Computed values

- FeGdCsO$_3$ (P2$_1$/m): r2SCAN+U shifted to the HSE06 gap theoretical absorption onset energy minus bandgap 0.07 eV, lowest photon energy with direct absorption coefficient α$_{dir}$ ≥ 10 μm⁻¹ 4.06 eV, linear absorption coefficient (direct transitions, 589 nm) 0.00 per μm, ideal solar conversion efficiency of a 0.5 micron thick PV cell without phonon-assisted absorption 8.3 %
- W$_3$V$_5$O$_{20}$ (P-1): r2SCAN+U shifted to the HSE06 gap theoretical absorption onset energy minus bandgap 0.13 eV, lowest photon energy with direct absorption coefficient α$_{dir}$ ≥ 10 μm⁻¹ 2.13 eV, linear absorption coefficient (direct transitions, 589 nm) 6.3 per μm, ideal solar conversion efficiency of a 0.5 micron thick PV cell without phonon-assisted absorption 14.2 %
- ordered K$_{0.5}$Li$_{0.5}$InO$_2$ (Cmcm): r2SCAN shifted to the HSE06 gap theoretical absorption onset energy minus bandgap 0.33 eV, lowest photon energy with direct absorption coefficient α$_{dir}$ ≥ 10 μm⁻¹ 4.06 eV, linear absorption coefficient (direct transitions, 589 nm) 0.00 per μm, ideal solar conversion efficiency of a 0.5 micron thick PV cell without phonon-assisted absorption 5.1 %
- NpBi$_2$Na$_3$Te$_6$ (C2/m): r2SCAN+rVV10 shifted to the HSE06 gap theoretical absorption onset energy minus bandgap 0.23 eV, lowest photon energy with direct absorption coefficient α$_{dir}$ ≥ 10 μm⁻¹ 2.70 eV, linear absorption coefficient (direct transitions, 589 nm) 0.00 per μm, ideal solar conversion efficiency of a 0.5 micron thick PV cell without phonon-assisted absorption 12.1 %
- PuAgKBr$_6$ (P-31c): r2SCAN+rVV10 shifted to the HSE06 gap theoretical absorption onset energy minus bandgap 0.07 eV, lowest photon energy with direct absorption coefficient α$_{dir}$ ≥ 10 μm⁻¹ 1.81 eV, linear absorption coefficient (direct transitions, 589 nm) 0.023 per μm, ideal solar conversion efficiency of a 0.5 micron thick PV cell without phonon-assisted absorption 24.8 %
- VKSe$_2$ (R-3m): r2SCAN shifted to the HSE06 gap theoretical absorption onset energy minus bandgap 0.16 eV, lowest photon energy with direct absorption coefficient α$_{dir}$ ≥ 10 μm⁻¹ 1.79 eV, linear absorption coefficient (direct transitions, 589 nm) 19 per μm, ideal solar conversion efficiency of a 0.5 micron thick PV cell without phonon-assisted absorption 24.6 %
- ZnTlSb (Pnma): r2SCAN shifted to the HSE06 gap+SOC theoretical absorption onset energy minus bandgap 0.40 eV, lowest photon energy with direct absorption coefficient α$_{dir}$ ≥ 10 μm⁻¹ 0.85 eV, linear absorption coefficient (direct transitions, 589 nm) 86 per μm, ideal solar conversion efficiency of a 0.5 micron thick PV cell without phonon-assisted absorption 0.2 %
- ZnLiCsTe$_2$ (I-4m2): r2SCAN+rVV10 shifted to the HSE06 gap theoretical absorption onset energy minus bandgap 0.08 eV, lowest photon energy with direct absorption coefficient α$_{dir}$ ≥ 10 μm⁻¹ 3.18 eV, linear absorption coefficient (direct transitions, 589 nm) 0.00 per μm, ideal solar conversion efficiency of a 0.5 micron thick PV cell without phonon-assisted absorption 11.0 %